rigid-ion Morse (force field) run on rhombohedral tricalcium silicate, (101̄0) plane strained biaxially by -2.4% finished: min. optical phonon freq. at Γ (imag. as negative) = -35.92 1/cm
MACE-MPA-0 (machine-learned potential) run on Pt2Co3 (space group R-3m) finished: min. optical phonon freq. at Γ (imag. as negative) = 55.07 1/cm
GGA-PBEsol run on Ni2AgSb (space group Fm-3m), on the lattice of Ni2CuSb finished: min. optical phonon freq. at Γ (imag. as negative) = 184.7 1/cm
GGA-PBEsol run on gallium niobate (space group No. 216), +1.5% [110] uniaxial strain finished: min. optical phonon freq. at Γ (imag. as negative) = 25.98 1/cm, mean high-frequency relative permittivity = 2.462, zero-frequency electronic refractive index (directional average) = 1.569
PET-MAD-S 1.6 (machine-learned potential) run on BaRaCaSO₆ (space group No. 216) finished: min. optical phonon freq. at Γ (imag. as negative) = 119.8 1/cm
rVV10 run on Re₃S₅Te (space group No. 8) finished: min. optical phonon freq. at Γ (imag. as negative) = -66.51 1/cm
HSE run on MoIrGe (space group No. 216) finished: min. optical phonon freq. at Γ (imag. as negative) = 206.5 1/cm
LDA run on AgIn2PSe2 (space group I-4m2), +1% biaxial strain in the (001) plane finished: min. optical phonon freq. at Γ (imag. as negative) = 29.39 1/cm
LDA run on BaRh2P2 (space group I4/mmm) finished: min. optical phonon freq. at Γ (imag. as negative) = 85.29 1/cm
r²SCAN run on Li₃Hg₂In₃Te₈ (space group No. 81) finished: min. optical phonon freq. at Γ (imag. as negative) = 19.47 1/cm
r²SCAN run on In4P3Bi (space group P-43m), on the lattice of In4As3Bi finished: min. optical phonon freq. at Γ (imag. as negative) = 52.27 1/cm
GGA-PBEsol run on Ga2BiSbSe8 (space group Cmmm) finished: min. optical phonon freq. at Γ (imag. as negative) = -91.33 1/cm
GGA-PBEsol run on WRuIr₂ (space group No. 139) finished: min. optical phonon freq. at Γ (imag. as negative) = 125.9 1/cm, phonon-induced electrical resistivity parallel to the basal plane at room temperature = 17.46 μΩ-cm, phonon resistivity ρph parallel to c at room temperature = 12.72 μΩ-cm, electron-phonon coupling constant λ = 0.517, 300 K electron mean free path = 6.748 nm
PET-OMAD-S+D3(BJ) (machine-learned potential) run on RuIn₃ (space group No. 136) finished: min. optical phonon freq. at Γ (imag. as negative) = 47.49 1/cm
PET-OMat-S (machine-learned potential) run on InB4N5 (space group Imm2) finished: min. optical phonon freq. at Γ (imag. as negative) = 159.6 1/cm, average lattice thermal conductivity at room temperature = 47.10 W/(m·K), orientation-averaged phonon thermal conductivity at room temperature for isotopically pure material = 49.80 W/(m·K)
optPBE-vdW run on MgTiCu₄ (space group No. 216), with the lattice vectors of MgHfCu₄ finished: min. optical phonon freq. at Γ (imag. as negative) = 74.02 1/cm